{"formula": "ruthenium boride (Ru2B3)", "sg": "P63/mmc", "case": "(10-13) facet", "xc": "LDA", "surface energy σ [J/m^2]": 3.33}
{"formula": "LiCaBi", "sg": "Pnma", "case": "(101) surface", "xc": "r2SCAN+rVV10", "surface energy σ [J/m^2]": 0.81}
{"formula": "C2N3Sc8(0 0 1)", "sg": "C2/m", "xc": "r2SCAN", "surface energy σ [J/m^2]": 1.79}
{"formula": "GeMgO6Te(1 0 0)", "sg": "P42nm", "xc": "r2SCAN", "surface energy σ [J/m^2]": 1.27}
{"formula": "BiNi2O6Sb(1 -1 2)", "sg": "P-1", "xc": "r2SCAN+U+rVV10", "surface energy σ [J/m^2]": 1.19}
{"formula": "alpha-titanium(10-10)", "sg": "P63/mmc", "experiment": "Ti (P63/mmc): mean surface energy = 1.7 J/m²", "xc": "r2SCAN", "surface energy σ [J/m^2]": 2.24}
{"formula": "silver zinc indium telluride (AgZnInTe3)", "sg": "C2221", "case": "(3 1 0) facet", "xc": "r2SCAN+rVV10", "surface energy σ [J/m^2]": 0.40}
{"formula": "AsCuHfSi(0 0 1)", "sg": "P4/nmm", "xc": "r2SCAN+rVV10", "surface energy σ [J/m^2]": 1.71}
{"formula": "scandium hafnium nitride (Sc4HfN5)", "sg": "Immm", "case": "(0 1 0) facet", "xc": "LDA", "surface energy σ [J/m^2]": 1.61}
{"formula": "strontium magnesium germanide (SrMg5Ge2)", "sg": "Immm", "case": "(0 1 0) facet", "xc": "LDA", "surface energy σ [J/m^2]": 0.75}
{"formula": "Ca-Ag-In compound Ca3Ag3In8", "sg": "Immm", "case": "(1 0 0) facet", "xc": "r2SCAN", "surface energy σ [J/m^2]": 0.75}
{"formula": "C11b niobium disilicide(1 0 3)", "xc": "r2SCAN", "surface energy σ [J/m^2]": 1.82}
{"formula": "Ti2Mn3Ge", "sg": "P63/mmc", "case": "(0001) surface", "xc": "r2SCAN", "surface energy σ [J/m^2]": 2.19}
{"formula": "lithium nitrate(10-17)", "sg": "R-3c", "xc": "r2SCAN", "surface energy σ [J/m^2]": 0.27}
{"formula": "orthorhombic calcium metastannate(1 0 0)", "xc": "r2SCAN", "surface energy σ [J/m^2]": 1.49}
{"formula": "Ag7CuGa8Se8S8", "sg": "P1", "case": "(1-21) surface", "xc": "r2SCAN", "surface energy σ [J/m^2]": 0.39}
{"formula": "AsBe2N3(0 2 1)", "sg": "Cmc21", "xc": "r2SCAN", "remark": "may be polar", "surface energy σ [J/m^2]": 2.18}
{"formula": "ordered Hf0.5Zr2.5Si2(1 2 1)", "sg": "P4/m", "xc": "r2SCAN", "surface energy σ [J/m^2]": 2.01}
{"formula": "hafnium zirconium oxide (Hf3ZrO)", "sg": "Cm", "case": "(1 1 -1) facet", "xc": "r2SCAN", "surface energy σ [J/m^2]": 2.07}
{"formula": "K2Ag2SnTe4", "sg": "Fmm2", "case": "(110) surface", "xc": "r2SCAN+rVV10", "surface energy σ [J/m^2]": 0.34}
{"formula": "strontium zinc arsenide (SrZn2As2)", "sg": "Pnma", "case": "(1 0 0) facet", "xc": "r2SCAN", "surface energy σ [J/m^2]": 0.69}
{"formula": "yttrium nickel silicide (Y2Ni12Si7)", "sg": "P-6", "case": "(10-10) facet, spin-unpolarized", "xc": "r2SCAN", "surface energy σ [J/m^2]": 1.75}
{"formula": "Y-Cu-Zn compound Y2Cu2Zn", "sg": "Immm", "case": "(0 0 1) facet", "xc": "r2SCAN", "surface energy σ [J/m^2]": 1.25}
{"formula": "Cs-K-Au compound Cs4K2Au", "sg": "I4/mmm", "case": "(1 0 5) facet", "xc": "r2SCAN", "surface energy σ [J/m^2]": 0.09}
{"formula": "magnesium cadmium sulfide (Mg2CdS3)", "sg": "Cmc21", "case": "(0 1 0) facet", "xc": "r2SCAN", "surface energy σ [J/m^2]": 0.56}
{"formula": "Lu-Ta-Bi compound Lu6TaBi2", "sg": "P-62m", "case": "(11-20) facet", "xc": "r2SCAN", "surface energy σ [J/m^2]": 1.01}
{"formula": "Mg3CdSe4", "sg": "Pmn21", "case": "(120) surface", "xc": "r2SCAN", "surface energy σ [J/m^2]": 0.45}
{"formula": "ZnBe3Te4", "sg": "P-43m", "case": "(100) surface", "xc": "r2SCAN", "surface energy σ [J/m^2]": 0.62}
{"formula": "W-Cr compound WCr2", "sg": "I4/mmm", "case": "(1 1 4) facet", "xc": "r2SCAN", "surface energy σ [J/m^2]": 3.24}
{"formula": "ordered Ta0.6Nb0.4(1 0 7)", "sg": "I4/mmm", "xc": "r2SCAN+rVV10", "surface energy σ [J/m^2]": 2.81}
{"formula": "lanthanum copper oxide (La3CuO)", "sg": "Cmcm", "case": "(0 2 3) facet", "xc": "r2SCAN", "remark": "perhaps lowered by a distortion", "surface energy σ [J/m^2]": 0.80}
{"formula": "niobium boride (Nb3B2)", "sg": "P4/mbm", "case": "(1 0 0) facet", "xc": "r2SCAN", "surface energy σ [J/m^2]": 3.30}